Simulation summary

Ag3NbSe2Te2 in Cmm2; r2SCAN+rVV10; calculated max. energy gap near EF: 1.222 eV; calculated highest occupied to lowest unoccupied eigenvalue gap: 1.222 eV
Zr3TiS8, As substituting for S (next to 1 Ti and 2 Zr) in a sheet, 1 in 24; rev-vdW-DF2; work function: 6.38 eV